DFT results

ZrO2 (Pca2₁), (111)-oriented film under +2% epitaxial (biaxial) strain, coherent polarization switching through the tetragonal phase
functional: GGA-PBEsol
remark: not checked against measurements
polarization reversal barrier: 29.3 meV per formula unit
Ps = ΔP/2 along the c axis: 48.6 μC/cm2

wurtzite-structure GaN with 12.5% cation-site occupancy by germanium and 4.17% charge-compensating metal-site vacancies, zero external stress, single Ga40Ge6N48 SQS cell, lowest-lying free (unconstrained) switching path found, 48-f.u. cell
functional: GGA-PBEsol
remark: not checked against measurements
polarization reversal barrier: 100.3 meV per formula unit